We ran HSE06 on W replacing Ga, plus added H, near the interface of an amorphous SiO2 layer on amorphous InGaZnO4 (6.1 Å from interface 1 on the amorphous InGaZnO4 side) (remark: one site in one model; one charge is only metastable; the glass itself may hold the carrier; the passivant doesn't stay bonded at the defect; includes a wider rearrangement of the stack; an unsure charge correction; this method missed its lab check) and found that its (+3/+2) charge transition level above the VBM of amorphous InGaZnO4 is 3.01 eV.